DFT results

compound; space group; system; theory; remark; density of states within about 0.2 eV of the Fermi energy [states/eV per atom]
Mg2ZrIr3(0 1 0) surface; Cmmm; 13.4 Å thin film; hybrid DFT (HSE06); -; 0.352
RhGa3(1 0 0) surface; P4_2/mnm; 9.7 Å thin film; DFT (r2SCAN); -; 0.402
Zr4TaN4(0 0 1) surface; I4/m; 6.9 Å thin film; r2SCAN+SOC; -; 0.465
BaSrRhGe; R3m; -; hybrid DFT (HSE06); -; 0.847
blue gold (AuIn2); -; (3 1 1) slab, 5.9 Å thin film; hybrid DFT (HSE06); -; 0.473
D019 Ni3Sn(10-10) surface; -; 13.6 Å thin film; WC; -; 0.925
CoNi4Al5; C2/m; -; DFT (r2SCAN); -; 0.475
SrGa5(10-10) surface; P6/mmm; 11.8 Å thin film; DFT (r2SCAN); doubtful; 0.482